Crystal  Space group  System  Functional  Remark  ⁶⁷Zn isotropic hyperfine interaction A_iso [MHz]  Zn-67 anisotropic HFCC A_dip (A∥ = A_iso + 2A_dip) [MHz]
wurtzite ZnO  P63mc  vacancy of O next to a vacancy of O, charge +1, spin 1/2, about C1 symmetry, nucleus: Zn with 3 O at 1.93 Å, 3.3 Å from the atom with the most spin  PBEsol on HSE06 geometries  this charge is never the stable one; the isotropic part lacks core polarization  64.1  4.92
monoclinic InGaZnO4 (IGZO)  P2/m  sulfur substituting for oxygen (S_O), Ga and Zn ordered in rows, charge +3, spin 1/2, on the O site with 3 In and 1 Zn at a mean 2.12 Å, about C1 symmetry, nucleus: Zn with 3 O at 1.85 to 1.99 Å and 1 S at 2.37 Å, 2.37 Å from the atom with the most spin  PBEsol on HSE06 geometries  this charge is never the stable one; the isotropic part lacks core polarization  1.53  3.42